Calculated properties

[r2SCAN] Pd6 Pt1 Zn1 in P4/mmm: average atomic basin volume of palladium from Bader analysis = 15.0 Å³, average atomic basin volume of platinum from Bader analysis = 16.8 Å³, average atomic basin volume of zinc from Bader analysis = 11.2 Å³
[r2SCAN] Ba2 Bi1 O5 Zn1 in Cmc21: average atomic basin volume of barium from Bader analysis = 23.3 Å³, average atomic basin volume of bismuth from Bader analysis = 15.9 Å³, average atomic basin volume of zinc from Bader analysis = 11.1 Å³, average atomic basin volume of oxygen from Bader analysis = 15.2 Å³
[r2SCAN] In3 Nb1 Ti4 in I4/mmm: average atomic basin volume of titanium from Bader analysis = 13.0 Å³, average atomic basin volume of niobium from Bader analysis = 22.3 Å³, average atomic basin volume of indium from Bader analysis = 24.4 Å³
[r2SCAN] Co1 Rh1 Te4 in P21/c: average atomic basin volume of cobalt from Bader analysis = 13.1 Å³, average atomic basin volume of rhodium from Bader analysis = 17.9 Å³, average atomic basin volume of tellurium from Bader analysis = 26.1 Å³
[r2SCAN] Cu4 Ni1 Pt4 in I4/mmm: average atomic basin volume of nickel from Bader analysis = 10.3 Å³, average atomic basin volume of platinum from Bader analysis = 16.5 Å³, average atomic basin volume of copper from Bader analysis = 10.7 Å³
[r2SCAN+rVV10] Al1 Cs1 P2 S6 Se1 in C2: average atomic basin volume of cesium from Bader analysis = 37.8 Å³, average atomic basin volume of aluminum from Bader analysis = 4.7 Å³, average atomic basin volume of phosphorus from Bader analysis = 11.0 Å³, average atomic basin volume of selenium from Bader analysis = 28.1 Å³, average atomic basin volume of sulfur from Bader analysis = 31.1 Å³
[r2SCAN] Ga4 Pd1 Rh3 Y2 in P-4m2: average atomic basin volume of yttrium from Bader analysis = 15.8 Å³, average atomic basin volume of rhodium from Bader analysis = 22.2 Å³, average atomic basin volume of palladium from Bader analysis = 19.9 Å³, average atomic basin volume of gallium from Bader analysis = 15.0 Å³
[r2SCAN+rVV10] Ta1 Te2 in Pnma: average atomic basin volume of tantalum from Bader analysis = 15.8 Å³, average atomic basin volume of tellurium from Bader analysis = 32.2 Å³
[r2SCAN] YZr2Ga4 in I4/mmm: average atomic basin volume of yttrium from Bader analysis = 16.9 Å³, average atomic basin volume of zirconium from Bader analysis = 16.7 Å³, average atomic basin volume of gallium from Bader analysis = 22.2 Å³
[r2SCAN+rVV10] SrYAuTe2S in Cmcm: average atomic basin volume of strontium from Bader analysis = 19.6 Å³, average atomic basin volume of yttrium from Bader analysis = 15.5 Å³, average atomic basin volume of gold from Bader analysis = 24.1 Å³, average atomic basin volume of tellurium from Bader analysis = 39.0 Å³, average atomic basin volume of sulfur from Bader analysis = 25.8 Å³
[r2SCAN] O9 P2 Pb4 in P21/c: average atomic basin volume of lead from Bader analysis = 24.3 Å³, average atomic basin volume of phosphorus from Bader analysis = 2.8 Å³, average atomic basin volume of oxygen from Bader analysis = 15.3 Å³
[r2SCAN] Al2 Cu2 Y1 in I4/mmm: average atomic basin volume of yttrium from Bader analysis = 15.9 Å³, average atomic basin volume of copper from Bader analysis = 23.6 Å³, average atomic basin volume of aluminum from Bader analysis = 11.1 Å³